When Ca$_{6}$Sn$_{2}$ON (Fm$\bar{3}$m) is calculated with DFT-r2SCAN, the unscreened plasma energy ħω_pl is 2.9 eV, the root-mean-square Fermi velocity is 0.40 ×10⁶ m/s, the total density of states at E$_{F}$ (spin up + spin down) is 0.47 per eV per atom, the electron–phonon mass-enhancement parameter λ is 0.22, the transport EPC parameter is 0.27 and the phonon energy ħω where cumulative λ$_{tr}$(ω) reaches λ$_{tr}$/2 is 16 meV.

We ran DFT-r2SCAN on MgZrRh$_{4}$Zn$_{2}$ (P4/mmm) and found that its unscreened plasma energy ħω_pl is 4.8 eV, its root-mean-square Fermi velocity is 0.61 ×10⁶ m/s, its electron–phonon coupling-weighted log-average phonon energy ħω_log is 16 meV, its Allen–Dynes root-mean-square phonon frequency ω$_{2}$ is 18 meV, its Eliashberg function moment 2∫ω α²F(ω) dω is 59 meV² and its phonon energy at which the cumulative electron-phonon coupling λ(ω) reaches half its total is 16 meV.

When Ti3TaAl2C2 (P3m1) is calculated with PBEsol + SOC, the plasma frequency along the a axis is 3.6 eV and the plasma frequency ω$_{p}$ along c is 2.1 eV.

We ran DFT-r2SCAN on Y$_{3}$Ag$_{2}$Al$_{9}$ (Immm) and found that its unscreened plasma energy ħω_pl is 3.1 eV, its root-mean-square Fermi velocity is 0.50 ×10⁶ m/s, its electron–phonon coupling-weighted log-average phonon energy ħω_log is 17 meV, its Allen–Dynes root-mean-square phonon frequency ω$_{2}$ is 24 meV, its Eliashberg function moment 2∫ω α²F(ω) dω is 150 meV² and its phonon energy at which the cumulative electron-phonon coupling λ(ω) reaches half its total is 17 meV.

When Ti3P-type Nb$_{3}$Si is calculated with DFT-PBEsol, the plasma frequency along the a axis is 2.1 eV and the plasma frequency ω$_{p}$ along c is 2.1 eV.

We ran DFT-r2SCAN on YMg$_{2}$Pd$_{5}$ (I4/mmm) and found that its plasma frequency along the a axis is 4.3 eV and its plasma frequency ω$_{p}$ along c is 4.9 eV.

When Zr$_{3}$CN$_{2}$ (P$\bar{3}$m1) is calculated with DFT-r2SCAN, the unscreened plasma energy ħω_pl is 7.1 eV, the root-mean-square Fermi velocity is 0.91 ×10⁶ m/s, the total density of states at E$_{F}$ (spin up + spin down) is 0.30 per eV per atom, the electron–phonon mass-enhancement parameter λ is 0.66, the transport EPC parameter is 0.83 and the phonon energy ħω where cumulative λ$_{tr}$(ω) reaches λ$_{tr}$/2 is 28 meV.

When CaPd$_{2}$P$_{2}$ (I4/mmm) is calculated with DFT-r2SCAN, the unscreened plasma energy ħω_pl is 5.1 eV, the root-mean-square Fermi velocity is 0.69 ×10⁶ m/s, the electron–phonon coupling-weighted log-average phonon energy ħω_log is 15 meV, the Allen–Dynes root-mean-square phonon frequency ω$_{2}$ is 20 meV, the Eliashberg function moment 2∫ω α²F(ω) dω is 200 meV² and the phonon energy at which the cumulative electron-phonon coupling λ(ω) reaches half its total is 12 meV.

When Ta2MoRh (Fm-3m) is calculated with DFT-r2SCAN, the unscreened plasma energy ħω_pl is 5.3 eV, the root-mean-square Fermi velocity is 0.46 ×10⁶ m/s, the total density of states at E$_{F}$ (spin up + spin down) is 0.82 per eV per atom, the electron–phonon mass-enhancement parameter λ is 0.76, the transport EPC parameter is 0.78 and the phonon energy ħω where cumulative λ$_{tr}$(ω) reaches λ$_{tr}$/2 is 14 meV.

When MgRhIr$_{2}$ (Imm2) is calculated with DFT-r2SCAN, the unscreened plasma energy ħω_pl is 5.6 eV, the root-mean-square Fermi velocity is 0.60 ×10⁶ m/s, the total density of states at E$_{F}$ (spin up + spin down) is 0.48 per eV per atom, the electron–phonon mass-enhancement parameter λ is 0.27, the transport EPC parameter is 0.34 and the phonon energy ħω where cumulative λ$_{tr}$(ω) reaches λ$_{tr}$/2 is 17 meV.

We ran DFT-PBEsol on HfFe$_{4}$Al$_{8}$ (I4/mmm) and found that its majority-spin plasma energy is 2.6 eV, its majority-spin DOS at E$_{F}$ is 0.17 per eV per atom, its majority-spin electron–phonon coupling constant λ is 0.18, its electron–phonon transport coupling constant λ$_{tr}$ for majority-spin carriers is 0.18, its spin-resolved plasma frequency (minority channel) is 2.1 eV and its minority-spin electronic density of states N_↓(E$_{F}$) is 0.33 per eV per atom.

We ran DFT-r2SCAN on PrZn$_{5}$ (P6/mmm) and found that its unscreened plasma energy ħω_pl is 4.5 eV, its root-mean-square Fermi velocity is 0.64 ×10⁶ m/s, its electron–phonon coupling-weighted log-average phonon energy ħω_log is 10 meV, its Allen–Dynes root-mean-square phonon frequency ω$_{2}$ is 13 meV, its Eliashberg function moment 2∫ω α²F(ω) dω is 88 meV² and its phonon energy at which the cumulative electron-phonon coupling λ(ω) reaches half its total is 11 meV.

When SrRh$_{2}$B$_{2}$ (Fddd) is calculated with DFT-r2SCAN, the plasma frequency along the a axis is 2.8 eV, the ħω_p,b is 2.4 eV and the plasma frequency ω$_{p}$ along c is 1.7 eV.

When PdPt$_{2}$Zn$_{3}$ (P4/mmm) is calculated with DFT-r2SCAN, the unscreened plasma energy ħω_pl is 7.3 eV, the root-mean-square Fermi velocity is 1.18 ×10⁶ m/s, the total density of states at E$_{F}$ (spin up + spin down) is 0.20 per eV per atom, the electron–phonon mass-enhancement parameter λ is 0.16, the transport EPC parameter is 0.17 and the phonon energy ħω where cumulative λ$_{tr}$(ω) reaches λ$_{tr}$/2 is 12 meV.

When V$_{3}$AlC$_{2}$ (P6$_{3}$/mmc) is calculated with DFT-r2SCAN, the unscreened plasma energy ħω_pl is 3.4 eV, the root-mean-square Fermi velocity is 0.33 ×10⁶ m/s, the total density of states at E$_{F}$ (spin up + spin down) is 0.46 per eV per atom, the electron–phonon mass-enhancement parameter λ is 0.27, the transport EPC parameter is 0.33 and the phonon energy ħω where cumulative λ$_{tr}$(ω) reaches λ$_{tr}$/2 is 39 meV.

We ran DFT-r2SCAN on SmRhGe (Pnma) and found that its unscreened plasma energy ħω_pl is 3.0 eV, its root-mean-square Fermi velocity is 0.37 ×10⁶ m/s, its total density of states at E$_{F}$ (spin up + spin down) is 0.48 per eV per atom, its electron–phonon mass-enhancement parameter λ is 0.55, its transport EPC parameter is 0.58 and its phonon energy ħω where cumulative λ$_{tr}$(ω) reaches λ$_{tr}$/2 is 12 meV.